Simulation summary

crystal & case & theory & min. Cu-Cu bond distance [angstrom] & maximum bond distance r_max(Cu–Cu) [angstrom] & r(Cu_surf–Br_ads) [angstrom] \\
\hline
clean Cu(111) surface & surface Cu atom (bonded to 9 Cu, and to Br of the adsorbate; level with the adsorbate-free surface's top heavy atom; one of 4 alike) beside intact adsorbed AlBr3, at a coverage of 1.14/nm² & r2SCAN+rVV10 & 2.49 & 2.56 & 2.86 \\